single Ag atom adsorbed on the Cu(100) surface at a biaxial tensile strain of 1.5% by transition-state theory on PBEsol with r2SCAN+rVV10's prefactor (remark: not checked against measurements; the prefactor is assumed, and may be tenfold off) → Γ_ex per path for adatom exchange with a surface atom at 25 °C 0.00024 s⁻¹, Γ_ex per path for adatom exchange with a surface atom at 100 °C 0.40 s⁻¹, Γ_ex per path for adatom exchange with a surface atom at 250 °C 1800 s⁻¹, Γ_ex per path for adatom exchange with a surface atom at 400 °C 200000 s⁻¹
a single Ru adatom on Mo(110) with Mg in a quarter of its top layer by transition-state theory on r2SCAN+rVV10 (remark: not checked against measurements; the added element's arrangement is assumed; the prefactor is assumed, and may be tenfold off) → Γ_ex per path for adatom exchange with a surface atom at 25 °C 3.3e-17 s⁻¹, Γ_ex per path for adatom exchange with a surface atom at 100 °C 2.1e-11 s⁻¹, Γ_ex per path for adatom exchange with a surface atom at 250 °C 8.5e-05 s⁻¹, Γ_ex per path for adatom exchange with a surface atom at 400 °C 0.39 s⁻¹
isolated Cu adatom on W(110) with 25% Pt in the top layer by transition-state theory on r2SCAN+rVV10 (remark: not checked against measurements; the added element's arrangement is assumed; the prefactor is assumed, and may be tenfold off) → Γ_ex per path for adatom exchange with a surface atom at 25 °C 5.9 s⁻¹, Γ_ex per path for adatom exchange with a surface atom at 100 °C 1200 s⁻¹, Γ_ex per path for adatom exchange with a surface atom at 250 °C 500000 s⁻¹, Γ_ex per path for adatom exchange with a surface atom at 400 °C 1.4e+07 s⁻¹
isolated Cu adatom on Ru(0001) with 25% Pb in the top layer by transition-state theory on RPBE with PBEsol's prefactor (remark: not checked against measurements; the added element's arrangement is assumed; the prefactor is assumed, and may be tenfold off) → Γ_ex per path for adatom exchange with a surface atom at 25 °C 0.00031 s⁻¹, Γ_ex per path for adatom exchange with a surface atom at 100 °C 0.56 s⁻¹, Γ_ex per path for adatom exchange with a surface atom at 250 °C 3000 s⁻¹, Γ_ex per path for adatom exchange with a surface atom at 400 °C 340000 s⁻¹
single Rh adatom atop a coherently strained Cu monolayer on Rh(111) by transition-state theory on PBEsol (remark: not checked against measurements; the added element's arrangement is assumed; the prefactor is assumed, and may be tenfold off) → Γ_ex per path for adatom exchange with a surface atom at 25 °C 2.9e+10 s⁻¹, Γ_ex per path for adatom exchange with a surface atom at 100 °C 7.3e+10 s⁻¹
isolated Mo adatom on Ta(110) with 25% Sn in the top layer by transition-state theory on PBEsol with r2SCAN+rVV10's prefactor (remark: not checked against measurements; the added element's arrangement is assumed; the prefactor is assumed, and may be tenfold off) → Γ_ex per path for adatom exchange with a surface atom at 25 °C 0.0023 s⁻¹, Γ_ex per path for adatom exchange with a surface atom at 100 °C 3.1 s⁻¹, Γ_ex per path for adatom exchange with a surface atom at 250 °C 11000 s⁻¹, Γ_ex per path for adatom exchange with a surface atom at 400 °C 1.1e+06 s⁻¹
a single Cu adatom on Co(10-10) by transition-state theory on RPBE (remark: the same calculation in r2SCAN+rVV10 missed its lab check on barriers; the prefactor is assumed, and may be tenfold off) → Γ_ex per path for adatom exchange with a surface atom at 25 °C 7.5e-09 s⁻¹, Γ_ex per path for adatom exchange with a surface atom at 100 °C 0.00011 s⁻¹, Γ_ex per path for adatom exchange with a surface atom at 250 °C 5.8 s⁻¹, Γ_ex per path for adatom exchange with a surface atom at 400 °C 2400 s⁻¹